Task: estimate the OFR2 result for a substitutional Hf impurity at the Zr site (HfZr) in tetragonal ZrS (zirconium sulfide) (No. 129) (1/16 substitution) (remark: doubtful: it includes the strain energy of another functional's geometry).
Answer: substitution energy 0.44 eV

Task: estimate the r²SCAN result for the (0001) surface plane of trigonal intermetallic Sr2PtSn6 (No. 164) (t_film = 6.0 Å).
Answer: mean distance to the nearest neighbour 2.863 Å, distance between the film's outermost nuclei 3.565 Å and shortest distance between two atoms 2.704 Å